Simulation summary

1. Mn3FePdNi3 [P4mm]: HSE06 hybrid DFT computed band gap 0.0 eV